Formula	Space group	Functional	Result
SrCaAs2	P-62m	r2SCAN+rVV10	reflectance at 450 nm 33 %; reflectance at 550 nm 37 %; reflectance at 633 nm 37 %; reflectance at 650 nm 36 %
NpSc2Na2Se6	C2/m, monoclinic	r2SCAN+rVV10	energy offset ΔE to the next same-spin valence band 0.02 eV
Sr2Rh3PtAs4	P-4m2	r²SCAN	reflectance at 450 nm 39 %; reflectance at 550 nm 46 %; reflectance at 633 nm 49 %; reflectance at 650 nm 51 %
Zn3Pt4CaSr2	P-4m2, tetragonal	r²SCAN	5d orbital population per Pt atom (occupied states) 9.4; platinum 5d band centre (filled states only, Fermi level at zero) -3.08 eV; 3d orbital population per Zn atom (occupied states) 10; zinc 3d band centre (filled states only, Fermi level at zero) -7.30 eV
BiLa4Sb2As	P2/m, monoclinic	r2SCAN+rVV10	bismuth 6p band centre (filled states only, Fermi level at zero) -1.59 eV; 5s orbital population per Sb atom (occupied states) 1.5; antimony 5s band centre (filled states only, Fermi level at zero) -8.44 eV; 5p orbital population per Sb atom (occupied states) 3.8; antimony 5p band centre (filled states only, Fermi level at zero) -1.62 eV; 4s orbital population per As atom (occupied states) 1.6
BaCuNpSe4	P21/m	r2SCAN+rVV10	E_f -1.46 eV per atom
Ti2Sr2O5	Cc, monoclinic	r2SCAN+U	average electron effective mass 0.99 mₑ
PdCs2Br3F	Amm2, orthorhombic	r2SCAN+rVV10	Pd–F nearest-neighbor distance 2.04 Å; Pd–Br nearest-neighbor distance 2.40 Å; Cs–F nearest-neighbor distance 3.07 Å
SnAlAg	P-1, triclinic	HSE06	calculated bandgap energy 0.00 eV
Sr2LaAg	P4mm	r²SCAN	DOS at EF 0.80 per eV per atom
IrLa4	Cmce, orthorhombic	r²SCAN	ħω_p 2.42 eV; rms Fermi velocity ⟨v_F²⟩^(1/2) 2.88 ×10⁵ m/s; product of electrical resistivity ρ and carrier mean free path λ 26.2 ×10⁻¹⁶ Ω m²; ħω_p,min 2.13 eV; max. plasma freq. 2.59 eV; ρ0λ along the best axis 23.6 ×10⁻¹⁶ Ω m²
NiScO(BO3)	Pmc21	r2SCAN+U	bulk elastic modulus 163 GPa
AgAuF	P3m1	r²SCAN	ħω_p 4.65 eV; rms Fermi velocity ⟨v_F²⟩^(1/2) 10.1 ×10⁵ m/s; product of electrical resistivity ρ and carrier mean free path λ 23.8 ×10⁻¹⁶ Ω m²; ħω_p,min 2.27 eV; max. plasma freq. 5.47 eV; ρ0λ along the best axis 17.3 ×10⁻¹⁶ Ω m²
Pt4HfMgSi2	Amm2, orthorhombic	r²SCAN	average interband ε₂ between 800 and 2500 nm 18
SrY5Te6	C2/m	r2SCAN+rVV10	4d orbital population per Y atom (occupied states) 2.3; 5s orbital population per Te atom (occupied states) 1.6; tellurium 5s band centre (filled states only, Fermi level at zero) -12.86 eV; 5p orbital population per Te atom (occupied states) 4.6; tellurium 5p band centre (filled states only, Fermi level at zero) -4.54 eV
NiCsBr4	C2/m, monoclinic	r2SCAN+U+rVV10	E_f -0.91 eV per atom
RbC2N3	P21/c	r²SCAN	me* along a 4.5 mₑ
GaV4AsN2	P-6m2, hexagonal	r²SCAN	Bader volume averaged over V sites 9.2 Å^3; Bader volume averaged over Ga sites 19.1 Å^3; Bader volume averaged over As sites 18.3 Å^3; Bader volume averaged over N sites 10.1 Å^3
MgGe2Se3	Immm, orthorhombic	HSE06	calculated bandgap energy 0.91 eV
Ag2CoSc3	Cmmm, orthorhombic	r²SCAN	electric field gradient Vzz at Co -0.54 ×10²¹ V/m²; Co quadrupolar asymmetry parameter ηQ 0.49; Co quadrupolar coupling magnitude 5.43 MHz; maximum cobalt nuclear quadrupole resonance (NQR) frequency 1.14 MHz
K2Na2NpS4	C2/m	r2SCAN+rVV10 shifted to the HSE06 gap	direct absorption onset at α = 1 μm⁻¹ 3.32 eV; calculated absorption onset relative to the band gap 0.61 eV; direct absorption onset at α = 10 μm⁻¹ 3.46 eV; 589 nm absorption coefficient due to k-conserving transitions 0.00 per μm; theoretical maximum power conversion efficiency of a 0.5 μm thick solar cell from direct absorption 3.9 %
Y3As2S	Immm, orthorhombic	r²SCAN	average Bader charge of Y 1.81 e; average Bader charge of As -1.92 e; average Bader charge of S -1.58 e
Sc6Si2PSe3	C2/m, monoclinic	r²SCAN	bare Drude plasma energy 3.28 eV; lowest principal unscreened plasma frequency 3.00 eV; ħω of the lowest plasmon 17.58 eV; solar absorptance of an opaque sample 59 %; VLT (10 nm film) 39 %; energy width ΔE of the hyperbolic window 0.00 eV
Pt3IrSi4	Pm, monoclinic	r²SCAN	elastic tensor component C44 113 GPa; elastic tensor component C55 109 GPa; elastic tensor component C66 65.7 GPa; elastic tensor component C15 3.1 GPa; elastic tensor component C25 1.4 GPa; elastic tensor component C35 0.5 GPa
AgZr3	Imm2, orthorhombic	r²SCAN	Bader volume averaged over Zr sites 20.7 Å^3; Bader volume averaged over Ag sites 24.6 Å^3
Al3Ag4	C2/m, monoclinic	r²SCAN	Ag–Al nearest-neighbor distance 2.75 Å
LuCuB5O10	Ibam	r2SCAN+U	Cu quadrupolar coupling magnitude 96.9 MHz; maximum copper nuclear quadrupole resonance (NQR) frequency 48.6 MHz
Sn5Se6	C2/m, monoclinic	r2SCAN+rVV10	partial DOS of Sn 5s states at EF per eV and Sn atom 0.20; partial DOS of Sn 5p states at EF per eV and Sn atom 0.10; partial DOS of Se 4p states at EF per eV and Se atom 0.32
NaKTeBr6	P312, trigonal	r2SCAN+rVV10	calculated lowest direct bandgap 2.77 eV; calculated Eg (with SOC) 2.40 eV
PtMgLa3	C2/m, monoclinic	r²SCAN	partial DOS of La 5d states at EF per eV and La atom 1.07; partial DOS of La 4f states at EF per eV and La atom 0.10; partial DOS of Pt 5d states at EF per eV and Pt atom 0.15
AlSc3B4	Pmmm, orthorhombic	r²SCAN	product of resistivity and electron mean free path along the least favourable axis 26.8 ×10⁻¹⁶ Ω m²
Ti2Pu2O5Se2	I4/mmm, tetragonal	r²SCAN	DOS at EF 0.069 per eV per atom